Simulation summary

| Compound | Symmetry | System | Method | Result |
|---|---|---|---|---|
| YCu3Al2 | P6/mmm, no. 191 | - | BLYP | density of states within about 0.4 eV of the Fermi level 0.471 states/eV per atom |
| VSiTe | P4/nmm, no. 129 | substitutional iodine on the tellurium site, 1 of 8 replaced | DFT-LDA | density of states within about 0.4 eV of the Fermi level 0.643 states/eV per atom |
| YMn2B2 | I4/mmm, no. 139 | substitutional carbon on the boron site, 1 of 10 replaced | r2SCAN meta-GGA | density of states within about 0.4 eV of the Fermi level 0.449 states/eV per atom; spin polarisation near the Fermi level -20.74 %; net spin moment of the cell 20.3 μB; largest spin moment on one atom 2.205 μB |
| PtCu5 | Cm, no. 8 | - | r2SCAN+SOC | density of states within about 0.4 eV of the Fermi level 0.373 states/eV per atom |